Simulation summary

| Crystal | Space group | Case | Method | net magnetization [μB/atom] | experimental value |
|---|---|---|---|---|---|
| tetragonal MnS (manganese sulfide) | I-4m2 | (001) biaxial strain, ε = +2% | GGA-PBEsol | 0.00 | - |
| tetragonal Ru-Co-Sn-Al compound RuCoSnAl | P4mm | - | GGA-PBEsol | 0.07 | - |
| CoPd3Ni2 | Amm2 | - | RPBE | 0.74 | - |
| orthorhombic Fe-Pd-Ni compound Fe2PdNi | Pmm2 | - | DFT-LDA | 1.54 | - |
| hexagonal CrSb (chromium antimonide) | P6_3/mmc | constrained to the CrAs lattice | rSCAN | 1.18 | - |
| cubic Er | Fm-3m | under uniaxial strain of +0.8% in the [001] direction | r2SCAN+D4 | 2.84 | unstrained Er (P63/mmc): saturation moment per atom = 9.1 μB (0 K) |
| monoclinic FeCoB2 (iron cobalt boride) | P2_1/m | - | PW91 | 0.25 | - |
| monoclinic NaMn2SnF9 (sodium manganese tin fluoride) | C2/c | - | PBE+U | 0.61 | - |
| orthorhombic KVOTe | Pmm2 | - | r²SCAN | 0.61 | - |
| MnFePd3Ni3 | P-4m2 | +0.5% uniaxial strain along [110] | DFT-LDA | 1.17 | - |
| hexagonal Co-Cu compound CoCu | P-6m2 | (10-10) biaxial strain, ε = -1.6% | WC | 0.79 | - |
| cubic Fe-Pt-Pd compound FePtPd2 | Fm-3m | at a pressure of 2 GPa | r²SCAN | 1.04 | - |